Computed values

Compound  System  Functional  Remark  Quadrupole coupling C_Q of ¹⁷O [MHz]
non-crystalline InGaZnO4 formed by cooling at 270 kelvin per picosecond  O atom (bonded to 1 In, 1 Ga and 1 Zn; 3.40 Å from the defect) at an O vacancy holding two H (charge +2; as one H on metal and a hydroxyl; the missing O was bonded to 2 In and 1 Ga; nearest metals Ga at 1.8 Å, In at 2.4 Å, Zn at 2.9 Å, In at 3.0 Å and In at 3.7 Å)  LAK on r2SCAN geometries  such values missed their lab check; a learned potential made the glass; the sign means little, as η is near 1  3.85